CaB4 in P4/mbm was studied in r²SCAN, where its atomic volume equals 10.4 Å3/atom.
Co2La in R3m was studied in r²SCAN, where its atomic volume equals 16.8 Å3/atom.
CsRbZrTe3 in C2/c was studied in r2SCAN+rVV10, where its atomic volume equals 42.2 Å3/atom.
Within r2SCAN+rVV10, Y5Te3 in P63/mcm is found to have an atomic volume of 26.9 Å3/atom.
Within r2SCAN+rVV10, Nb2AlTe4 in P2_1/c is found to have an atomic volume of 26.6 Å3/atom.
Ga5PdIr4 in P4/mmm was studied in r²SCAN, where its atomic volume equals 14.0 Å3/atom.
GaAl in I41/amd was studied in r²SCAN, where its atomic volume equals 16.5 Å3/atom.
HfY2CaP4 in P2/m was studied in r²SCAN, where its atomic volume equals 21.8 Å3/atom.
ZnAgFe in P4/nmm was studied in r²SCAN, where its atomic volume equals 14.3 Å3/atom.
Ba3Si2P4 in C2/c was studied in r2SCAN+rVV10, where its atomic volume equals 26.6 Å3/atom.
Within r²SCAN, Pt2As in C2/m is found to have an atomic volume of 16.5 Å3/atom.
Within r2SCAN+rVV10, TlAgMgCl4 in P21/m is found to have an atomic volume of 25.8 Å3/atom.